r2SCAN+rVV10 run on rhombohedral CrSn24Ge7Te32 [R3m] finished: net moment = 0.06 μB per atom
DFT-r2SCAN run on La5Ir19P12 [P-62m] finished: net moment = 0.00 μB per atom
r2SCAN+rVV10 run on monoclinic YbAu2In4 [P21/m] finished: net moment = 0.00 μB per atom
DFT-r2SCAN run on Ba4ZrO6 [R-3c] finished: net moment = 0.00 μB per atom
DFT-HSE06 run on cubic Pb8Ti7VO24 [Pm-3m] finished: net moment = 0.00 μB per atom
r2SCANh run on triclinic LiAg7B24O40 [P1] finished: net moment = 0.00 μB per atom
DFT-HSE06 run on orthorhombic CaW2O6 [Pnma] (remark: the magnetic order is undecided) finished: net moment = 0.11 μB per atom
DFT-r2SCAN run on triclinic Li2Pd13 [P-1] finished: net moment = 0.26 μB per atom
DFT-r2SCAN run on Au8NbO4(AsO4)7 [C2] finished: net moment = 0.00 μB per atom
DFT-r2SCAN run on monoclinic ScInS3 [C2/m] finished: net moment = 0.00 μB per atom
r2SCAN+rVV10 run on Mg2CdZn2S5 [Cm] finished: net moment = 0.00 μB per atom
DFT-HSE06 run on MgZnO2 [Pna21] finished: net moment = 0.00 μB per atom